In experiments on V2N (P-31m), the density is 5.99 g/cm³ (specific gravity). Within r2SCAN meta-GGA, beta-divanadium nitride is found to have a density of 6.21 g/cm³, an E_compound − E_competing phases of -119 meV/atom, a cohesive energy of 5.80 eV atom⁻¹ and a total DOS at the Fermi energy of 0.51 per eV per atom.

MgTaIrZn [F-43m] was studied in r2SCAN meta-GGA, where its density equals 12.38 g/cm³ and its cohesive energy equals 4.94 eV atom⁻¹.

Within r²SCAN+rVV10, ScIn3Se6 [R3, #146] is found to have a density of 5.69 g/cm³, an E_compound − E_competing phases of 44 meV/atom and a cohesive energy of 3.78 eV atom⁻¹.

MgBeF4 [Cmcm, #63] was studied in r2SCAN meta-GGA, where its density equals 2.87 g/cm³, its E_compound − E_competing phases equals 35 meV/atom and its cohesive energy equals 5.14 eV atom⁻¹.

Li3Al2O4 [P-3m1, #164] was studied in r2SCAN meta-GGA, where its density equals 2.80 g/cm³, its E_compound − E_competing phases equals 40 meV/atom, its cohesive energy equals 5.20 eV atom⁻¹ and its total DOS at the Fermi energy equals 0.04 per eV per atom.

Within r2SCAN meta-GGA, CaMg5N4 [P63/mmc, #194] is found to have a density of 2.63 g/cm³, an E_compound − E_competing phases of 140 meV/atom and a cohesive energy of 3.79 eV atom⁻¹.

Within r²SCAN+rVV10, LaGaTe2 [P21/m, #11] is found to have a density of 6.56 g/cm³, an E_compound − E_competing phases of 23 meV/atom and a cohesive energy of 4.33 eV atom⁻¹.

Si3(BO3)4 [I-43d, #220] was studied in r2SCAN meta-GGA, where its density equals 2.02 g/cm³, its E_compound − E_competing phases equals 28 meV/atom and its cohesive energy equals 6.58 eV atom⁻¹.

Zr13Ta3N16 [Pm-3m] was studied in r2SCAN meta-GGA, where its density equals 8.62 g/cm³, its E_compound − E_competing phases equals 90 meV/atom, its cohesive energy equals 7.20 eV atom⁻¹ and its total DOS at the Fermi energy equals 0.31 per eV per atom.

Within r2SCAN meta-GGA, HfZr2Ni2 [C2/m, #12] is found to have a density of 8.89 g/cm³, an E_compound − E_competing phases of 32 meV/atom and a total DOS at the Fermi energy of 0.80 per eV per atom.

Within r2SCAN meta-GGA, KZr2V3O12 [R-3c, #167] is found to have a density of 3.08 g/cm³, an E_compound − E_competing phases of -23 meV/atom and a cohesive energy of 6.31 eV atom⁻¹.

Within r2SCAN meta-GGA, TiCdAl2As4 [I-4, #82] is found to have a density of 4.38 g/cm³, an E_compound − E_competing phases of 151 meV/atom and a cohesive energy of 3.52 eV atom⁻¹.

Within r²SCAN+rVV10, Sm6MoO12 [R-3, #148] is found to have a density of 7.22 g/cm³ and an E_compound − E_competing phases of -1 meV/atom.

Fe12Al4C3 [Im-3m, #229] was studied in r2SCAN meta-GGA, where its density equals 6.31 g/cm³, its E_compound − E_competing phases equals 136 meV/atom, its cohesive energy equals 4.93 eV atom⁻¹ and its total DOS at the Fermi energy equals 0.45 per eV per atom.

Sn3NbOF11 [P1, #1] was studied in r2SCAN meta-GGA, where its density equals 4.34 g/cm³, its E_compound − E_competing phases equals 30 meV/atom and its cohesive energy equals 4.55 eV atom⁻¹.

Within r²SCAN+rVV10, CsHf2Ta5Bi [P4/nmm, #129] is found to have a density of 12.11 g/cm³, an E_compound − E_competing phases of 44 meV/atom, a cohesive energy of 6.58 eV atom⁻¹ and a total DOS at the Fermi energy of 1.08 per eV per atom.